Computed values

[r²SCAN] La2PtGa5 (space group Cmcm): ωp = 3.13 eV, √⟨v_F²⟩ = 5.24 ×10⁵ m/s, ρλ = 27.6 ×10⁻¹⁶ Ω m², lowest plasma frequency ωp = 2.72 eV, ωp,max = 3.33 eV, product of resistivity and electron mean free path along the most favourable axis = 23.5 ×10⁻¹⁶ Ω m²
[r²SCAN] Ca2Rh5GaSi2 (space group No. 127): occupation n_3p per Si atom = 2.8, EF-referenced center of mass of the occupied Si 3p partial DOS = -4.33 eV